First-principles data

Compound & Symmetry & Method & Result & experiment \\
\hline
LiLaSnBi & P4/nmm & r2SCAN+rVV10 & shear modulus G 24 GPa; Young's modulus 62 GPa & - \\
chalcopyrite CuAlTe$_2$ & - & HSE & theoretical band gap E$_g$ 2.27 eV & band gap = 2.06 eV \\